DFT results

GGA-PBEsol predicts that ordered AlAs0.5Sb0.5 (P-4m2) has an elastic constant C13 of 46.40 GPa, an elastic constant C33 of 91.82 GPa, an elastic constant C44 of 42.18 GPa, a Poisson's ratio (Hill average) of 0.272, a Vickers hardness (empirical estimate) of 5.008 GPa and a longitudinal speed of sound in a polycrystal of 5.144 km/s.